Tm₂Ir₂Cu(101) surface in Immm by r2SCAN => surface energy 1.6 J/m²
ordered Ga₀.₈₇₅Al₀.₁₂₅As in F4̄3m by QSGW with the vertex => QP energy gap at the vertex-corrected QSGW level 1.85 eV
Ti3V3Ge5 in C2/m, (100) surface by the study of adsorption in HSE06+D4 (starting from r²SCAN's structures) => HSE06-D4 adsorption energy of OH -2.06 eV
Cs₄VCl₆ in R3̄c by r²SCAN+rVV10 (remark: the magnetic order is undecided) => net spin moment 0.0 μB/atom
Ta4W in I4/m, (121) surface by PBEsol => surface energy 2.8 J/m²
anatase-type zirconium(IV) oxide, neutral V_O by r2SCAN => total magnetic moment difference (cell with one vacancy minus perfect cell) 0.00 μB
Y16VRh15 in Fm-3m by r2SCAN => D_calc 7.78 g/cm3, decomposition energy ΔEd (compound minus competing phases) 20 meV atom⁻¹, cohesive energy (E_coh) 5.56 eV per atom, total DOS at the Fermi energy 0.38 per eV per atom
Zr₁₅GeO₃₂ in P1 by r²SCAN0 => volume 11 Å³/atom